DFT results

an α-In2Se3-type monolayer of Ga2Se3, at +2% biaxial strain, uniform polarization reversal at fixed lattice by HSE06 on r2SCAN+rVV10 geometries (remark: not checked against measurements; not at this method's own saddle) -> switching barrier 9.28 meV per 5-atom cell
an α-In2Se3-type monolayer of In2Se3, at -1% biaxial strain, uniform polarization reversal at fixed lattice by LDA (remark: not checked against measurements) -> switching barrier 29.70 meV per 5-atom cell
single layer of Ga₂S₃ adopting an α-In₂Se₃-type lattice, under +1% biaxial strain, homogeneous polarization switching with fixed lattice constants by LDA (remark: not checked against measurements) -> switching barrier 120.74 meV per 5-atom cell
single layer of In₂S₃ adopting an α-In₂Se₃-type lattice, uniform polarization reversal at fixed lattice by PBEsol (remark: not checked against measurements) -> switching barrier 29.70 meV per 5-atom cell